Simulation summary

## CuNbO3 [C2/m]
r²SCAN results
shear modulus: 25 GPa
Young's modulus: 65 GPa

## Fe₇Co₂ (112̄0) [No. 164]
r²SCAN results
work function: 4.90 eV

## CuInSiTe4 [I-4]
HSE06+D3 results
computed least direct gap: 1.97 eV
computed band gap with spin-orbit coupling: 1.43 eV
density: 5.76 g/cm³
energy above competing phases: 21 meV/atom

## Cu₂AlBO₄ (121) [No. 82]
r²SCAN results
surface energy: 0.97 J/m²

## Mg₈In₇WF₄₀ [No. 5]
r²SCAN results
shear modulus: 39 GPa
Young's modulus: 103 GPa

## ZrBe8Sn7As12P4 [P1], (01-2) surface
r²SCAN results
remark: may be polar
surface energy: 0.90 J/m²

## Nb₅Ru (110) [No. 65]
r²SCAN results
work function: 4.09 eV

## Ca₂V₃O₈ [No. 12]
r2SCAN+rVV10 results
density-of-states mass of the electrons: 1.44 mₑ
density-of-states mass of the holes: 5.11 mₑ
electrons' least distance to the next band, among the states near their edge: 0.52 eV
electron mass in the lightest direction: 1.56 mₑ
electron mass in the heaviest direction: 5.32 mₑ
distance from the electrons' edge to the other spin's: 0.64 eV

## Ni₂TiO₄ (nickel orthotitanate) [No. 91], neutral V_O, oxygen-rich environment
r²SCAN results
formation energy: 4.51 eV

## Pr₂N [No. 166]
r2SCAN+rVV10 results
volume: 25.0 Å³ per atom

## Sc₈TcSi₇O₂₈ [No. 8]
r2SCAN0 results
volume: 11.6 Å³ per atom

## Dy₃InSe₂ (010) [No. 71]
r2SCAN+rVV10 results
surface energy: 0.83 J/m²

## Ca₂PI [No. 166]
r²SCAN results
net magnetic moment: 0.00 μB per atom

## SmCu6In6 [Immm], (101) surface
r²SCAN results
surface energy: 1.02 J/m²

## CrB-type niobium monoboride (001) [No. 63]
r2SCAN+rVV10 results
work function: 3.50 eV
experimental value: NbB (Cmcm): work function = 3.61 eV (298 K)

## Bi2Ge3Se6 [R3m]
r2SCAN+D4 results
density: 6.46 g/cm³
energy above competing phases: 74 meV/atom
states at Fermi level: 0.16 per eV per atom